Simulation summary

When Y<sub>3</sub>Sn<sub>2</sub>Si<sub>2</sub> [C2/m] is calculated with r2SCAN, the DOS at the Fermi level (SOC included) is 0.44 per eV per atom.